Calculated properties

At the DFT (r2SCAN) level, the (10-1) surface of monoclinic Ta5W11 (space group Pm) shows a γ_surf of 3.28 J m-2.
According to DFT (r2SCAN), the (100) surface of orthorhombic Cu4TeS3 (space group Pmn21) has a work function Φ of 5.45 eV.
At the strained cells' levels (r2SCAN, without spin-orbit coupling) level, ullmannite-type BiIrS shows a deformation potential Ξ of the conduction band of 4.5 eV.
At the DD-r2SCANH with spin-orbit coupling level, rhombohedral ZnTe6O13 (space group R-3) shows a calculated energy gap of 4.85 eV.
According to r2SCAN+rVV10, Zn3(AsO4)2 (space group P21/c) has a ρ of 5.00 g/cm3, a ΔE vs. competing phases of -8 meV per atom and a cohesive energy of 4.18 eV atom⁻¹. Measurements on Zn3(AsO4)2 (phase not stated) find a density of 4.913 g/cm³ (288 K).
At the hybrid DFT (HSE06) level, triclinic MnSb4O12 (space group P1) shows a phonon MFP at 50% of cumulative κL at room temperature from the HSE06 Boltzmann transport equation of 101.1 nm and a 4-phonon scattering normalised by total scattering for heat-transporting modes at room temperature (phonon Boltzmann equation, HSE06 hybrid DFT) of 2.7 %.
At the r2SCAN with independent particles and HSE06's gap, where absorption reaches 1 per μm level, rhombohedral LaSc(BO3)2 (space group R-3) shows a photon energy at α = 1 × 10⁴ cm⁻¹ of 6.66 eV.
At the hybrid DFT (HSE06) level, ilmenite-type zinc metagermanate (temperature: 300) shows a κph at room temperature along the most thermally conductive direction, from the BTE at the HSE06 level of 10.09 W/mK, a mean phonon thermal conductivity κph at room temperature for isotopically pure material (Boltzmann transport, HSE06) of 9.01 W/mK, a 4-phonon scattering normalised by total scattering for heat-transporting modes at room temperature (phonon Boltzmann equation, HSE06 hybrid DFT) of 10.8 %, a phonon MFP at 50% of cumulative κL at room temperature from the HSE06 Boltzmann transport equation of 37.7 nm, an a-axis lattice thermal conductivity at room temperature (BTE, HSE06) of 10.09 W/mK and a lattice contribution to the thermal conductivity along b at room temperature (Boltzmann transport, HSE06 hybrid functional) of 10.09 W/mK.